First-principles data

Pt(CH₂CHCH₂)(N(CH₃)₂) + SiH₃CH₂CHCH₂ product channel of the gas-phase Pt(CH₂CHCH₂)₂ + SiH₃N(CH₃)₂ reaction by PBE0-D3(BJ)//ωB97X-D3(BJ) (remark: not checked against measurements) → relative enthalpy ΔH of the singlet TS in step 1 of 2 at 298 K (separated reactants as zero) 84.5 kJ/mol
Ti₂CN [I4₁/amd, No. 141], La diffusing by the vacancy mechanism, ordered compound, not a random alloy, X_Ti–V_Ti pair (X = migrating atom) by r2SCAN (remark: not checked against measurements) → solute–vacancy binding energy (positive = attractive) 0.63 eV
diamond cubic Si [Fd-3m], Au on Si's site next to interstitial Fe, charge -1, spin 2, about Cs symmetry, nucleus: Si with 4 Si at 2.33 to 2.36 Å, 4.74 Å from the atom with the most spin, mean of 2 alike by PBEsol on HSE06 geometries (remark: the ground state is unsure; another electronic state than HSE06's; not a gapped ground state in this method) → Voronoi spin population of the atom 0.048 electrons
α-AlF₃(011̄2), six-coordinated site, top Al atom (originally bonded to 6 F) carrying 3 NMe2 (the surface has 3 F fewer), 1.92 nm² surface cell by r2SCAN+rVV10 → Bader charge on Al 2.53 e, sum of the Bader charges of the ligands -2.34 e, outward displacement Δz of the aluminum atom 2.00 Å, shortest Al–surface bond length 1.80 Å, number of unbroken bonds between the Al atom and the surface 1